Calculated properties

* CdMg7S6Se2 [P3m1], +1% biaxial strain in the (0001) plane: HSE06 computed band-gap energy 3.4 eV
* Ba4SO3 [P-43m]: revTPSS ΔE_f -2.3 eV atom⁻¹
* CaBi2SiO6 [R3]: r2SCAN ΔE_f -2.1 eV atom⁻¹
* HgPbSe2 [P-4m2], on the lattice of CdHgSe2: r2SCAN50 computed E_g^dir 3.028 eV
* TaWGe [P-62m]: PET-OMat-S (machine-learned potential) (remark: without LO-TO splitting) highest phonon wavenumber at q = 0 (without LO–TO splitting) 298 cm^-1
* Li2PbF6 [P321]: HISS (remark: doubtful) orientationally averaged effective hole mass (harmonic average) 4.356 m_e
* LiAlW2O8 [P-3m1]: r2SCAN (remark: doubtful) orientationally averaged effective hole mass (harmonic average) 2.163 m_e
* Hf4Co3Au [Pm]: SevenNet-l3i5 (machine-learned potential) ΔE_f -0.4 eV atom⁻¹